Relaxed structures from a DFT study of P on In's site near the interface of pseudomorphic In0.5Ga0.5As on InP(001)

They can include metastable forms and reference structures, such as a clean host or a free molecule. Learned potentials proposed many of the starting structures, and made any amorphous part.

A periodic cell (As56Ga24In71P41, charge +1, net moment 1 μB), relaxed in HSE06:
192
Lattice="11.8138 0 0 0 11.8138 0 0 0 35.5036" pbc="T T T"
As 4.367 1.573 0.729
As 10.273 1.576 0.739
As 1.522 4.352 0.727
As 7.429 4.352 0.742
As 4.365 7.482 0.739
As 10.277 7.477 0.733
As 1.521 10.257 0.742
As 7.422 10.266 0.726
In 5.896 0.011 2.186
In 11.803 0.009 2.189
Ga 2.945 2.962 2.211
Ga 8.852 2.962 2.222
In 5.899 5.918 2.189
In 11.808 5.913 2.186
Ga 2.945 8.868 2.222
Ga 8.85 8.871 2.208
As 1.593 1.468 3.664
As 7.498 1.466 3.668
As 4.303 4.45 3.664
As 10.213 4.452 3.668
As 1.591 7.372 3.669
As 7.501 7.377 3.665
As 4.305 10.359 3.668
As 10.207 10.356 3.664
In 5.901 2.959 5.127
In 11.81 2.958 5.128
In 5.903 8.866 5.127
In 11.807 8.865 5.126
Ga 2.949 0.005 5.151
Ga 8.855 0.003 5.151
Ga 2.949 5.91 5.152
Ga 8.857 5.913 5.151
As 4.321 1.478 6.608
As 10.228 1.477 6.607
As 1.584 4.43 6.609
As 7.49 4.432 6.607
As 4.322 7.385 6.607
As 10.228 7.386 6.609
As 1.582 10.338 6.607
As 7.49 10.338 6.609
In -0.001 0 8.088
In 5.906 0.001 8.089
Ga 2.953 2.953 8.072
Ga 8.86 2.953 8.071
In 0 5.907 8.088
In 5.907 5.908 8.088
Ga 2.953 8.86 8.071
Ga 8.86 8.86 8.073
As 4.318 4.42 9.55
As 10.226 4.419 9.55
As 1.595 1.48 9.55
As 7.502 1.48 9.551
As 1.595 7.387 9.55
As 7.502 7.388 9.551
As 4.319 10.326 9.55
As 10.225 10.326 9.55
In 0.005 2.95 11.028
In 5.91 2.949 11.027
Ga 2.958 5.902 11.012
Ga 8.865 5.902 11.011
In 0.004 8.856 11.028
In 5.912 8.857 11.029
Ga 2.958 11.809 11.011
Ga 8.865 11.808 11.013
As 4.329 1.455 12.492
As 10.237 1.454 12.492
As 1.593 4.436 12.495
As 7.499 4.437 12.491
As 4.33 7.361 12.492
As 10.237 7.36 12.492
As 1.592 10.344 12.491
As 7.501 10.342 12.497
Ga 2.962 2.943 13.935
Ga 8.868 2.945 13.929
Ga 8.872 8.848 13.937
Ga 2.962 8.852 13.929
In 0.008 5.899 13.99
In 5.915 5.897 13.988
In 0.009 11.805 13.989
In 5.914 11.806 13.989
As 1.609 1.492 15.438
As 7.515 1.497 15.431
As 4.323 4.388 15.436
As 10.227 4.386 15.432
As 1.61 7.403 15.432
As 7.516 7.395 15.437
As 4.319 10.296 15.431
As 10.234 10.294 15.437
In 0.009 2.939 16.931
In 5.921 2.941 16.935
Ga 2.967 5.897 16.864
Ga 8.872 5.885 16.87
In 5.917 8.847 16.926
In 0.023 8.85 16.938
Ga 2.967 11.799 16.87
Ga 8.873 11.802 16.859
As 4.387 1.363 18.368
As 10.287 1.362 18.364
As 1.554 4.51 18.356
As 7.468 4.495 18.381
As 4.384 7.276 18.366
As 10.288 7.276 18.358
As 1.571 10.411 18.383
As 7.456 10.422 18.355
In 2.967 2.939 19.907
In 8.873 2.909 19.942
In 0.015 5.892 19.949
In 2.996 8.847 19.944
In 8.87 8.85 19.9
In 5.925 5.892 19.959
In 0.013 11.795 19.96
In 5.926 11.795 19.967
P 1.489 1.478 21.412
P 4.456 4.389 21.412
P 10.362 4.394 21.413
P 1.483 7.386 21.416
P 7.404 7.393 21.419
P 10.354 10.288 21.419
P 7.397 1.436 21.47
P 4.497 10.299 21.47
In 0.023 2.942 22.891
In 5.918 2.938 22.909
In 2.965 5.884 22.852
In 8.892 5.901 22.863
In 0.001 8.826 22.906
In 2.967 11.802 22.871
In 8.909 11.758 22.917
In 5.964 8.813 22.954
P 1.5 4.42 24.349
P 7.402 4.444 24.347
P 1.473 10.33 24.348
P 4.445 1.448 24.365
P 10.327 1.485 24.361
P 4.41 7.382 24.359
P 10.318 7.383 24.396
P 7.481 10.25 24.572
In 2.965 2.943 25.824
In 8.855 2.968 25.831
In 0.014 5.892 25.802
In 5.948 5.957 25.781
In 2.939 8.865 25.83
In 11.764 11.774 25.784
In 5.893 0.013 25.892
P 8.8 8.926 25.86
P 7.494 7.611 27.177
P 10.112 10.23 27.182
P 1.426 1.455 27.275
P 7.363 1.517 27.307
P 10.34 4.445 27.282
P 4.454 4.481 27.274
P 1.46 7.382 27.281
P 4.39 10.355 27.308
In 8.902 5.976 28.72
In 11.745 8.82 28.719
In 2.911 0.023 28.779
In 8.783 0.011 28.776
In 5.884 2.997 28.777
In 11.801 2.959 28.764
In 2.948 5.921 28.764
In 5.899 8.938 28.773
P 4.403 1.507 30.228
P 10.312 1.475 30.206
P 1.474 4.432 30.223
P 7.388 4.5 30.18
P 4.436 7.411 30.204
P 1.405 10.332 30.181
P 10.313 7.411 30.259
P 7.367 10.351 30.275
In 5.872 0.035 31.715
In 11.788 0.007 31.693
In 2.938 2.97 31.738
In 8.844 2.987 31.688
In 5.9 5.933 31.692
In 11.812 5.909 31.699
In 2.922 8.877 31.686
In 8.843 8.878 31.766
P 1.452 1.463 33.173
P 7.37 1.494 33.164
P 4.429 4.471 33.173
P 10.326 4.457 33.169
P 1.467 7.38 33.168
P 7.36 7.375 33.195
P 4.397 10.367 33.164
P 10.331 10.376 33.195
In 5.897 2.974 34.641
In 11.798 2.962 34.637
In 5.878 8.88 34.638
In 11.809 8.87 34.643
In 2.933 0.01 34.689
In 8.842 0.029 34.686
In 2.946 5.923 34.684
In 8.851 5.912 34.691

A periodic cell (As56Ga24In71P41), relaxed in HSE06:
192
Lattice="11.8138 0 0 0 11.8138 0 0 0 35.5036" pbc="T T T"
As 4.354 1.588 0.736
As 10.26 1.591 0.742
As 1.51 4.365 0.732
As 7.417 4.368 0.746
As 4.352 7.496 0.742
As 10.262 7.495 0.744
As 1.506 10.271 0.746
As 7.409 10.28 0.729
In 5.885 0.024 2.186
In 11.79 0.022 2.188
Ga 2.933 2.975 2.213
Ga 8.84 2.975 2.221
In 5.886 5.932 2.188
In 11.796 5.926 2.185
Ga 2.932 8.881 2.221
Ga 8.835 8.887 2.211
As 1.583 1.477 3.668
As 7.489 1.476 3.671
As 4.295 4.461 3.668
As 10.204 4.462 3.671
As 1.583 7.381 3.671
As 7.491 7.387 3.669
As 4.295 10.369 3.67
As 10.198 10.368 3.668
In 5.893 2.968 5.128
In 11.802 2.966 5.128
In 5.894 8.875 5.128
In 11.799 8.874 5.126
Ga 2.941 0.013 5.152
Ga 8.847 0.012 5.153
Ga 2.942 5.918 5.153
Ga 8.849 5.921 5.152
As 4.317 1.483 6.609
As 10.224 1.482 6.609
As 1.579 4.435 6.61
As 7.486 4.436 6.609
As 4.318 7.389 6.608
As 10.224 7.39 6.61
As 1.578 10.342 6.609
As 7.485 10.342 6.612
In 5.902 0.005 8.091
In 11.809 0.004 8.09
Ga 2.95 2.956 8.074
Ga 8.857 2.955 8.072
In 5.903 5.911 8.09
In 11.81 5.911 8.09
Ga 2.95 8.862 8.072
Ga 8.856 8.863 8.075
As 10.226 4.417 9.548
As 1.597 7.386 9.55
As 4.319 10.325 9.549
As 1.594 1.48 9.551
As 7.503 1.479 9.551
As 4.319 4.419 9.55
As 7.502 7.387 9.552
As 10.225 10.325 9.551
In 0.004 2.948 11.032
In 5.912 2.948 11.03
Ga 2.959 5.9 11.015
Ga 8.867 5.897 11.011
In 0.006 8.854 11.029
In 5.912 8.856 11.033
Ga 2.958 11.806 11.012
Ga 8.865 11.806 11.016
As 4.334 1.448 12.488
As 10.241 1.448 12.493
As 1.597 4.431 12.493
As 7.505 4.431 12.49
As 10.246 7.349 12.486
As 4.335 7.355 12.492
As 1.597 10.338 12.49
As 7.505 10.336 12.496
Ga 2.968 2.935 13.934
Ga 8.873 2.937 13.935
Ga 2.967 8.845 13.935
Ga 8.882 8.835 13.931
In 0.014 5.891 13.997
In 5.923 5.892 13.992
In 0.014 11.796 13.993
In 5.918 11.8 13.992
As 1.619 1.482 15.431
As 7.522 1.486 15.432
As 4.334 4.375 15.427
As 10.236 4.375 15.433
As 1.619 7.393 15.433
As 7.533 7.385 15.43
As 4.327 10.287 15.431
As 10.243 10.272 15.428
In 0.019 2.923 16.935
In 5.929 2.933 16.942
Ga 2.983 5.883 16.863
Ga 8.885 5.875 16.88
In 0.03 8.835 16.949
In 5.939 8.84 16.923
Ga 2.973 11.789 16.875
Ga 8.879 11.776 16.854
As 10.304 1.32 18.342
As 1.571 4.493 18.345
As 4.421 7.256 18.345
As 4.397 1.35 18.367
As 7.48 4.482 18.379
As 10.295 7.265 18.369
As 1.582 10.398 18.381
As 7.466 10.41 18.361
In 2.978 2.925 19.916
In 8.883 2.859 19.914
In 3.041 8.834 19.92
In 8.877 8.841 19.928
In 0.037 5.871 19.951
In 5.952 5.891 19.974
In 0.013 11.764 19.977
In 5.933 11.785 19.982
P 1.5 1.452 21.405
P 10.384 4.323 21.352
P 4.477 4.378 21.403
P 1.542 7.37 21.364
P 7.426 7.376 21.443
P 10.366 10.265 21.446
P 7.409 1.424 21.472
P 4.508 10.282 21.473
In 2.986 5.875 22.848
In 8.981 5.856 22.833
In 0.034 2.92 22.887
In 5.936 2.939 22.919
In 0.028 8.733 22.889
In 8.898 11.735 22.949
In 2.963 11.776 22.883
In 5.99 8.821 22.985
P 1.544 4.376 24.329
P 7.414 4.465 24.337
P 10.404 7.275 24.304
P 1.445 10.314 24.341
P 4.434 1.455 24.355
P 10.321 1.488 24.366
P 4.408 7.388 24.364
P 7.422 10.312 24.616
In 0.038 5.863 25.724
In 2.977 2.934 25.829
In 8.846 2.985 25.835
In 5.967 5.987 25.793
In 2.922 8.873 25.834
In 11.737 11.76 25.8
In 5.859 0.046 25.905
P 8.756 8.988 25.902
P 7.433 7.665 27.23
P 10.062 10.306 27.247
P 1.407 1.468 27.276
P 7.342 1.548 27.323
P 4.445 4.505 27.274
P 10.337 4.476 27.27
P 1.425 7.385 27.267
P 4.36 10.376 27.322
In 8.876 6.017 28.691
In 11.706 8.85 28.692
In 2.883 0.041 28.784
In 8.768 0.066 28.812
In 5.868 3.028 28.783
In 11.777 2.984 28.754
In 2.924 5.948 28.751
In 5.854 8.953 28.8
P 4.384 1.529 30.233
P 10.298 1.526 30.24
P 1.457 4.452 30.223
P 7.378 4.533 30.185
P 4.391 7.429 30.232
P 1.376 10.345 30.186
P 10.294 7.431 30.255
P 7.339 10.381 30.289
In 11.769 0.029 31.692
In 5.85 0.059 31.721
In 2.918 2.991 31.734
In 8.824 3.029 31.699
In 11.793 5.932 31.687
In 5.88 5.955 31.689
In 2.885 8.899 31.695
In 8.823 8.9 31.753
P 1.437 1.481 33.18
P 7.352 1.519 33.173
P 4.413 4.488 33.179
P 10.314 4.489 33.184
P 1.439 7.395 33.181
P 7.343 7.396 33.198
P 4.375 10.387 33.173
P 10.311 10.394 33.198
In 5.878 2.994 34.643
In 11.782 2.981 34.635
In 5.861 8.899 34.634
In 11.785 8.889 34.644
In 2.915 0.03 34.691
In 8.824 0.048 34.682
In 2.929 5.94 34.682
In 8.833 5.939 34.693

A periodic cell (As56Ga24In71P41, charge -1, net moment 1 μB), relaxed in HSE06:
192
Lattice="11.8138 0 0 0 11.8138 0 0 0 35.5036" pbc="T T T"
As 4.359 1.551 0.734
As 10.268 1.554 0.738
As 1.514 4.329 0.734
As 7.424 4.329 0.737
As 4.36 7.462 0.736
As 10.265 7.455 0.734
As 1.515 10.237 0.739
As 7.417 10.234 0.734
Ga 2.942 2.945 2.207
Ga 8.85 2.945 2.211
In 5.896 5.899 2.174
In 11.802 5.898 2.176
Ga 8.846 8.849 2.206
Ga 2.942 8.852 2.211
In 5.895 11.805 2.176
In 11.802 11.806 2.178
As 1.588 1.453 3.667
As 7.494 1.452 3.667
As 4.3 4.439 3.665
As 10.207 4.439 3.668
As 1.587 7.359 3.667
As 7.493 7.359 3.667
As 4.3 10.346 3.668
As 10.204 10.344 3.664
In 11.809 2.95 5.122
In 5.901 2.95 5.12
Ga 2.947 5.902 5.146
Ga 8.854 5.903 5.147
In 5.901 8.857 5.122
In 11.807 8.857 5.12
Ga 2.947 11.81 5.148
Ga 8.854 11.808 5.146
As 4.318 1.475 6.607
As 10.225 1.474 6.606
As 1.58 4.426 6.608
As 7.486 4.426 6.608
As 4.318 7.381 6.607
As 10.225 7.381 6.607
As 1.579 10.332 6.607
As 7.487 10.332 6.608
In 0 0.001 8.086
In 5.907 0.001 8.087
Ga 2.953 2.953 8.071
Ga 8.86 2.953 8.07
In 0 5.908 8.086
In 5.907 5.908 8.087
Ga 2.953 8.86 8.07
Ga 8.86 8.86 8.071
As 1.593 1.485 9.55
As 7.5 1.486 9.549
As 4.317 4.424 9.549
As 10.223 4.424 9.549
As 1.593 7.392 9.549
As 4.317 10.33 9.549
As 10.223 10.331 9.549
As 7.5 7.392 9.55
Ga 2.959 0.004 11.013
Ga 8.866 0.005 11.013
In 0.005 2.959 11.032
In 5.913 2.959 11.031
Ga 2.959 5.911 11.013
Ga 8.866 5.911 11.014
In 0.007 8.866 11.03
In 5.913 8.866 11.033
As 4.33 1.467 12.49
As 10.236 1.467 12.491
As 1.592 4.452 12.491
As 7.498 4.451 12.491
As 4.329 7.373 12.491
As 10.238 7.374 12.49
As 1.591 10.358 12.491
As 7.499 10.36 12.491
Ga 2.965 2.962 13.937
Ga 8.87 2.962 13.937
Ga 2.964 8.868 13.937
Ga 8.875 8.872 13.935
In 0.01 0.009 13.997
In 5.918 0.011 13.998
In 0.012 5.917 13.998
In 5.918 5.916 13.998
As 1.609 1.518 15.43
As 7.515 1.52 15.434
As 4.322 4.407 15.433
As 10.229 4.409 15.43
As 1.611 7.424 15.434
As 7.519 7.429 15.425
As 4.322 10.315 15.431
As 10.232 10.315 15.435
Ga 2.968 0.012 16.873
Ga 8.876 0.014 16.875
In 0.015 2.966 16.941
In 5.923 2.969 16.949
Ga 2.971 5.919 16.877
Ga 8.877 5.926 16.869
In 0.022 8.875 16.95
In 5.926 8.874 16.94
As 4.383 1.39 18.363
As 10.289 1.399 18.363
As 1.553 4.539 18.362
As 7.462 4.554 18.358
As 4.395 7.299 18.361
As 10.291 7.302 18.362
As 1.569 10.444 18.37
As 7.462 10.447 18.362
In 2.971 2.968 19.927
In 8.885 2.995 19.926
In 3.004 8.88 19.939
In 8.88 8.878 19.931
In 0.013 0.008 19.97
In 5.932 0.021 19.981
In 0.027 5.932 19.98
In 5.931 5.928 19.99
P 1.487 1.508 21.412
P 7.397 1.541 21.401
P 4.453 4.423 21.419
P 10.357 4.453 21.431
P 1.51 7.428 21.409
P 7.407 7.425 21.439
P 4.498 10.321 21.447
P 10.359 10.329 21.417
In 2.979 0.007 22.873
In 8.873 0.03 22.875
In 0.018 2.979 22.907
In 5.93 2.975 22.924
In 2.979 5.932 22.887
In 8.878 5.942 22.941
In 0.013 8.863 22.925
In 5.967 8.867 22.991
P 4.443 1.475 24.359
P 10.348 1.502 24.351
P 1.499 4.451 24.358
P 7.379 4.466 24.389
P 4.457 7.37 24.392
P 10.359 7.428 24.425
P 1.505 10.357 24.353
P 7.464 10.394 24.431
P 9.486 9.513 25.166
In 0.011 0.017 25.815
In 2.97 2.965 25.823
In 8.866 2.97 25.827
In 11.8 5.879 25.848
In 2.966 8.867 25.827
In 5.981 5.98 25.945
In 5.882 11.805 25.865
P 7.533 7.536 27.166
P 10.27 10.301 27.157
P 1.487 1.49 27.297
P 7.366 1.493 27.295
P 4.434 4.439 27.301
P 10.312 4.434 27.332
P 1.478 7.37 27.287
P 4.432 10.31 27.334
In 8.741 5.957 28.702
In 5.956 8.743 28.703
In 11.732 8.803 28.701
In 8.793 11.754 28.721
In 11.791 2.937 28.763
In 5.883 2.954 28.779
In 2.943 5.891 28.775
In 2.933 11.794 28.765
P 10.299 1.429 30.198
P 4.403 1.466 30.244
P 1.459 4.407 30.243
P 7.374 4.414 30.243
P 4.409 7.381 30.241
P 10.286 7.358 30.225
P 1.413 10.299 30.188
P 7.347 10.291 30.229
In 2.934 2.94 31.726
In 8.843 2.921 31.697
In 5.884 5.891 31.685
In 11.783 5.897 31.677
In 2.91 8.848 31.69
In 8.846 8.852 31.711
In 5.889 11.789 31.68
In 11.786 11.789 31.67
P 1.444 1.433 33.175
P 7.361 1.435 33.18
P 4.417 4.437 33.192
P 10.32 4.426 33.172
P 1.446 7.35 33.179
P 7.361 7.351 33.18
P 4.4 10.339 33.17
P 10.324 10.344 33.188
In 5.894 2.938 34.629
In 11.796 2.939 34.625
In 5.883 8.848 34.619
In 11.797 8.847 34.631
In 2.933 5.899 34.675
In 8.843 5.89 34.667
In 2.934 11.8 34.672
In 8.843 11.801 34.679

A periodic cell (As56Ga24In71P41, charge -2), relaxed in HSE06:
192
Lattice="11.8138 0 0 0 11.8138 0 0 0 35.5036" pbc="T T T"
As 10.282 1.56 0.746
As 1.533 4.337 0.749
As 4.379 7.471 0.746
As 7.437 10.244 0.75
As 4.373 1.566 0.751
As 7.438 4.342 0.75
As 10.279 7.474 0.756
As 1.529 10.247 0.75
In 5.907 0 2.181
Ga 2.953 2.954 2.221
Ga 8.861 2.952 2.215
In 0.001 5.905 2.181
In 5.908 5.909 2.185
Ga 2.954 8.859 2.215
Ga 8.859 8.862 2.222
In 11.812 11.812 2.185
As 1.596 1.46 3.675
As 7.504 1.46 3.673
As 4.31 4.449 3.675
As 10.217 4.447 3.673
As 1.597 7.366 3.673
As 7.503 7.368 3.677
As 4.309 10.354 3.673
As 10.215 10.355 3.677
In -0.001 2.955 5.125
In 5.907 2.954 5.124
In 0 8.86 5.124
In 5.906 8.863 5.126
Ga 2.953 0.001 5.15
Ga 8.859 0.002 5.153
Ga 2.953 5.909 5.152
Ga 8.861 5.908 5.151
As 4.322 1.48 6.608
As 10.228 1.481 6.61
As 1.583 4.431 6.61
As 7.49 4.431 6.608
As 4.321 7.387 6.61
As 10.229 7.386 6.609
As 1.583 10.338 6.608
As 7.489 10.339 6.611
In 0 0.003 8.087
In 5.905 0.004 8.088
Ga 2.953 2.956 8.071
Ga 8.86 2.958 8.07
In 0 5.91 8.088
In 5.907 5.91 8.087
Ga 2.952 8.864 8.07
Ga 8.86 8.864 8.071
As 1.59 1.488 9.545
As 7.497 1.491 9.544
As 4.315 4.426 9.545
As 10.22 4.426 9.545
As 1.59 7.396 9.544
As 7.497 7.395 9.545
As 4.312 10.334 9.544
As 10.221 10.333 9.545
Ga 2.952 0.004 11.01
Ga 8.859 0.008 11.007
In 5.907 2.96 11.03
In 11.812 2.958 11.028
Ga 2.954 5.913 11.008
Ga 8.86 5.912 11.01
In 0 8.866 11.029
In 5.904 8.865 11.027
As 4.322 1.466 12.48
As 10.227 1.466 12.482
As 1.583 4.454 12.476
As 7.491 4.453 12.483
As 4.321 7.373 12.482
As 10.229 7.373 12.481
As 1.582 10.359 12.484
As 7.487 10.364 12.474
Ga 2.951 2.962 13.923
Ga 8.86 2.96 13.932
Ga 2.952 8.866 13.932
Ga 8.855 8.872 13.918
In 5.906 0.007 13.991
In 11.809 0.005 13.993
In 0.001 5.912 13.99
In 5.908 5.916 13.993
As 1.593 1.52 15.41
As 7.501 1.516 15.419
As 4.307 4.404 15.412
As 10.218 4.405 15.418
As 1.596 7.421 15.419
As 7.503 7.436 15.411
As 4.309 10.312 15.418
As 10.206 10.309 15.413
Ga 2.948 0.011 16.855
Ga 8.856 0.005 16.867
In -0.001 2.957 16.938
In 5.903 2.963 16.933
Ga 2.957 5.912 16.864
Ga 8.865 5.931 16.852
In 5.906 8.87 16.942
In 11.8 8.861 16.929
As 4.359 1.39 18.34
As 10.271 1.384 18.346
As 1.542 4.532 18.345
As 7.441 4.558 18.317
As 4.366 7.292 18.347
As 1.523 10.446 18.321
As 10.278 7.288 18.356
As 7.442 10.444 18.357
In 2.952 2.961 19.927
In 8.86 2.997 19.885
In 2.923 8.867 19.896
In 8.86 8.867 19.933
In 5.893 0.016 19.971
In 0.012 5.904 19.982
In 5.922 5.922 19.971
In 11.807 11.805 19.967
P 1.466 1.496 21.4
P 7.362 1.566 21.35
P 4.441 4.422 21.401
P 10.346 4.405 21.402
P 1.474 7.414 21.41
P 7.397 7.395 21.41
P 4.393 10.326 21.369
P 10.361 10.305 21.406
In 8.811 0.014 22.793
In 2.942 0 22.886
In 11.811 2.946 22.915
In 5.904 2.968 22.922
In 2.968 5.921 22.881
In 8.973 5.98 22.927
In 5.925 8.916 22.859
In 11.73 8.753 22.967
P 7.394 10.379 24.246
P 10.312 1.44 24.335
P 1.482 4.444 24.348
P 7.425 4.457 24.333
P 4.468 7.402 24.344
P 1.458 10.307 24.333
P 4.417 1.476 24.363
P 10.174 7.522 24.513
In 11.748 5.971 25.707
In 2.945 2.958 25.819
In 8.865 2.95 25.822
In 6.025 5.99 25.829
In 2.958 8.858 25.822
In 11.721 11.697 25.819
In 5.968 11.761 25.765
P 8.388 9.313 26.418
P 1.434 1.425 27.265
P 7.384 1.462 27.284
P 10.38 4.422 27.271
P 4.476 4.466 27.269
P 1.479 7.345 27.268
P 4.453 10.336 27.28
P 7.493 7.447 27.411
P 10.242 10.227 27.391
In 0.004 2.93 28.748
In 5.918 2.955 28.738
In 2.972 5.905 28.748
In 2.949 11.796 28.733
In 8.912 5.853 28.777
In 0.029 8.807 28.761
In 5.931 8.878 28.768
In 8.841 11.797 28.774
P 4.423 1.479 30.222
P 1.492 4.412 30.228
P 1.483 10.321 30.244
P 10.324 1.498 30.261
P 7.391 4.407 30.257
P 4.41 7.401 30.256
P 10.352 7.366 30.27
P 7.381 10.338 30.284
In 5.895 0.008 31.699
In 11.811 0.003 31.673
In 2.958 2.946 31.713
In 8.864 2.954 31.746
In 0.019 5.887 31.7
In 5.9 5.91 31.672
In 2.944 8.855 31.736
In 8.865 8.853 31.725
P 1.474 1.45 33.19
P 7.373 1.454 33.209
P 4.439 4.447 33.19
P 10.348 4.452 33.213
P 1.469 7.356 33.212
P 7.377 7.354 33.193
P 4.429 10.359 33.205
P 10.35 10.356 33.194
In 0.005 2.945 34.638
In 5.905 2.955 34.641
In 5.91 8.858 34.631
In 11.809 8.857 34.642
In 2.95 0 34.688
In 2.959 5.9 34.685
In 8.861 5.91 34.688
In 8.86 11.805 34.682

A periodic cell (As56Ga24In71P41), relaxed in HSE06:
192
Lattice="11.8138 0 0 0 11.8138 0 0 0 35.5036" pbc="T T T"
As 4.357 1.544 0.732
As 10.266 1.548 0.738
As 1.51 4.324 0.732
As 7.421 4.323 0.736
As 10.262 7.447 0.73
As 4.357 7.456 0.736
As 1.513 10.232 0.739
As 7.413 10.229 0.731
Ga 2.939 2.94 2.208
Ga 8.847 2.941 2.214
In 5.894 5.894 2.178
In 11.799 5.894 2.179
Ga 2.94 8.848 2.214
Ga 8.843 8.843 2.205
In 5.893 11.8 2.179
In 11.801 11.801 2.182
As 1.586 1.45 3.667
As 7.491 1.448 3.666
As 4.297 4.434 3.664
As 10.204 4.435 3.668
As 1.584 7.355 3.666
As 7.491 7.355 3.666
As 4.298 10.342 3.668
As 10.201 10.339 3.662
In 5.899 2.947 5.122
In 11.807 2.947 5.123
Ga 2.945 5.899 5.147
Ga 8.852 5.9 5.148
In 5.9 8.853 5.123
In 11.805 8.854 5.121
Ga 2.946 11.807 5.149
Ga 8.852 11.805 5.146
As 4.317 1.472 6.608
As 10.223 1.471 6.606
As 1.578 4.423 6.608
As 7.484 4.423 6.608
As 4.316 7.378 6.607
As 10.223 7.379 6.607
As 1.577 10.33 6.607
As 7.485 10.33 6.608
In -0.001 0 8.085
In 5.906 0 8.086
Ga 2.952 2.952 8.07
Ga 8.859 2.952 8.07
In 5.906 5.907 8.086
In 11.812 5.907 8.086
Ga 2.952 8.859 8.07
Ga 8.859 8.859 8.07
As 4.315 4.424 9.549
As 7.499 7.392 9.55
As 10.222 10.331 9.549
As 1.592 1.484 9.55
As 7.499 1.484 9.55
As 10.222 4.424 9.55
As 1.592 7.391 9.55
As 4.316 10.33 9.55
Ga 2.959 0.005 11.012
Ga 8.866 0.005 11.011
In 0.006 2.961 11.029
In 5.912 2.959 11.028
Ga 2.958 5.911 11.012
Ga 8.865 5.913 11.013
In 0.006 8.867 11.027
In 5.914 8.867 11.03
As 4.329 1.469 12.493
As 10.236 1.469 12.491
As 1.592 4.452 12.494
As 7.496 4.452 12.491
As 4.329 7.375 12.491
As 10.236 7.379 12.492
As 1.591 10.359 12.492
As 7.501 10.359 12.494
Ga 2.965 2.965 13.937
Ga 8.871 2.965 13.931
Ga 2.965 8.871 13.932
Ga 8.877 8.877 13.94
In 0.012 0.013 13.992
In 5.92 0.013 13.992
In 0.011 5.922 13.991
In 5.916 5.918 13.993
As 1.61 1.519 15.435
As 7.517 1.522 15.432
As 4.322 4.412 15.44
As 10.227 4.414 15.429
As 1.611 7.428 15.433
As 7.517 7.428 15.43
As 4.323 10.319 15.43
As 10.235 10.326 15.444
Ga 2.973 0.014 16.869
Ga 8.88 0.03 16.876
In 0.015 2.973 16.933
In 5.926 2.968 16.942
Ga 2.966 5.925 16.873
Ga 8.876 5.925 16.864
In 0.03 8.883 16.945
In 5.924 8.877 16.933
As 4.385 1.394 18.367
As 10.289 1.422 18.377
As 1.551 4.542 18.366
As 7.464 4.547 18.364
As 4.387 7.307 18.364
As 10.296 7.305 18.354
As 1.581 10.448 18.379
As 7.462 10.455 18.355
In 2.971 2.971 19.922
In 8.889 3.013 19.948
In 3.014 8.889 19.95
In 8.889 8.889 19.902
In 0.03 0.031 19.957
In 5.936 0.023 19.971
In 0.021 5.936 19.969
In 5.913 5.914 19.969
P 1.493 1.523 21.427
P 7.393 1.539 21.414
P 4.447 4.42 21.431
P 1.511 7.42 21.413
P 7.397 7.429 21.395
P 10.37 10.341 21.39
P 10.352 4.493 21.469
P 4.518 10.329 21.47
In 8.895 0.04 22.844
In 2.99 0.02 22.877
In 0.017 2.993 22.914
In 5.926 2.976 22.931
In 2.974 5.926 22.894
In 8.813 5.97 22.931
In 0.041 8.896 22.881
In 5.967 8.816 22.969
P 4.476 1.451 24.382
P 10.351 1.5 24.351
P 1.459 4.491 24.383
P 7.371 4.472 24.399
P 4.457 7.36 24.399
P 10.28 7.559 24.435
P 7.565 10.295 24.431
P 1.512 10.365 24.352
P 9.623 9.624 25.059
In 0.023 0.025 25.818
In 2.962 2.965 25.826
In 8.874 2.976 25.816
In 2.975 8.876 25.816
In 11.768 5.938 25.902
In 5.934 11.77 25.901
In 5.975 5.977 25.961
P 10.248 10.251 27.121
P 7.534 7.536 27.161
P 1.484 1.487 27.3
P 7.381 1.501 27.292
P 4.429 4.43 27.3
P 10.297 4.444 27.333
P 1.498 7.385 27.293
P 4.443 10.298 27.334
In 8.726 5.959 28.715
In 5.958 8.728 28.714
In 11.743 8.777 28.723
In 8.773 11.746 28.725
In 5.875 2.946 28.785
In 11.788 2.943 28.765
In 2.944 5.877 28.786
In 2.941 11.79 28.765
P 10.3 1.413 30.177
P 4.402 1.458 30.244
P 1.454 4.401 30.244
P 7.367 4.406 30.24
P 10.279 7.349 30.228
P 4.407 7.371 30.24
P 1.409 10.3 30.177
P 7.345 10.279 30.229
In 2.932 2.933 31.733
In 8.838 2.907 31.692
In 5.88 5.881 31.695
In 11.779 5.889 31.687
In 2.905 8.84 31.692
In 8.845 8.847 31.725
In 5.887 11.781 31.688
In 11.784 11.786 31.675
P 1.442 1.428 33.173
P 7.359 1.428 33.176
P 4.412 4.429 33.192
P 10.314 4.411 33.164
P 1.443 7.345 33.176
P 7.358 7.344 33.179
P 4.394 10.33 33.164
P 10.324 10.341 33.187
In 5.893 2.931 34.633
In 11.792 2.932 34.629
In 5.878 8.841 34.623
In 11.795 8.842 34.637
In 2.93 5.894 34.681
In 8.84 5.88 34.67
In 2.931 11.793 34.676
In 8.841 11.796 34.685
